First-principles data

Q: What does DFT-HSE06 give for Pt4SnSe6 [No. 156]?
A: The formation enthalpy is -0.53 eV per atom.

Q: What does r2SCAN+D4 give for GaSeCl [No. 11]?
A: The formation enthalpy is -1.00 eV per atom.

Q: What does DFT-r2SCAN give for Ru3SnC [Pm-3m]?
A: The formation enthalpy is 0.05 eV per atom.

Task: estimate the DFT-r2SCAN result for Li2LaO2(OH) [P21/m].
Answer: formation enthalpy -2.40 eV per atom

Q: What does DFT-r2SCAN give for Ti2Al [No. 139]?
A: The formation enthalpy is -0.30 eV per atom.

Q: What does DFT-r2SCAN give for ordered Rb0.5Na0.5MgF3 [No. 63]?
A: The formation enthalpy is -3.50 eV per atom.

Task: estimate the vdW-DF3-opt2 result for KTlO [No. 12].
Answer: formation enthalpy -1.09 eV per atom

Q: What does rev-vdW-DF2 give for CdSb2Br2 [No. 166] (without spin polarization)?
A: The formation enthalpy is -0.47 eV per atom.